- amorphous ternary oxide containing gallium and zinc in a mole ratio of 5 to 1, Ga atom (bonded to 4 O; 2.87 Å from the defect) at an O vacancy holding two H (charge +2; as one H on metal and a hydroxyl; the missing O was bonded to 2 Ga and 1 Zn; nearest metals Ga at 1.8 Å, Ga at 2.1 Å, Zn at 2.5 Å, Ga at 2.9 Å and Ga at 3.1 Å): HSE06 on r2SCAN geometries (remark: such values missed their lab check; a learned potential made the glass) quadrupole coupling C_Q of ⁷¹Ga 13.3 MHz
- diamond-cubic germanium (Fd-3m), defect pair of a S substitutional and a B substitutional (S_Ge–B_Ge), at the measured lattice, charge +1, C3v symmetry, local vibrational mode: the 2nd highest of 2: DFT-PBEsol harmonic wavenumber (64-site cell, one k-point) 299 cm-1
- hydroxyl-covered MgO(111) with a starting bridging OH coverage of 13.1 nm⁻², after ligand exchange of 3.3 OH per nm² for Br, reaction OH(surface) + HBr(g) → Br(surface) + H2O(g), 0.92 nm² surface cell: r2SCAN+rVV10 (remark: not checked against measurements) mean reaction energy (from zero up to this coverage) -0.11 eV, mean reaction energy (from 1.1 per nm² up to this coverage) 0.04 eV
- Nb_4 on β-Mo2N-structured tetragonal W2N(001), bare surface, not reacted with the substrate: DFT-PBEsol (remark: the same calculation in r2SCAN+rVV10 missed its lab check; rests on an intact structure that is metastable against reacting with the surface; the surface is metastable, as it has a lower form) energy of the heaped or upright form less the flat-lying form 2.69 eV
- zinc-blende gallium(III) arsenide, Nb dopant on a Ga site (Nb_Ga), charge state +1, 1 unpaired electron: DFT-HSE06 (remark: from a small supercell, whose images affect the defect strongly) distance from Nb to As (the 4 nearest As) 2.51 Å, stretching force constant between Nb and As (the 4 nearest As) 8.8 eV/Å²
- CO-precovered Mo(110) (7.1 CO per nm²) with adsorbed CHOH, surface cell area 1.12 nm²: rev-vdW-DF2 net Bader charge on the adsorbate -0.59 e, work function change on adsorption -0.40 eV, highest harmonic wavenumber of the adsorbate 3477 cm-1
- amorphous HfO2 capacitor with TaN(001) electrodes and 4.8 excess O atoms per nm², Ta atom (bonded to 2 O at 2.01 to 2.02 Å and 4 N at 2.11 to 2.38 Å; bonded to the added O; in the electrode's outer plane) at interstitial O (1.9 Å into the amorphous HfO2 from the electrode's outer plane) in a stack: LAK ΔSCF on r2SCAN geometries (remark: atoms' shifts narrowly missed their lab check; one small model of the interface; the stack has a lower, rebuilt form; includes a wider rearrangement of the stack) core-level Ta 4f binding-energy shift (relative to the same atom without the defect) -0.08 eV
- monoclinic ZrO2 (P21/c), Cl on O's site next to Ta on Zr's site, charge +1, spin 1/2, on the O site with 3 Zr at a mean 2.09 Å, about C1 symmetry, nucleus: Zr with 7 O at 2.05 to 2.26 Å, 3.49 Å from the atom with the most spin: PBEsol on HSE06 geometries (remark: not checked against measurements) quadrupole coupling eQVzz/h of ⁹¹Zr -21.4 MHz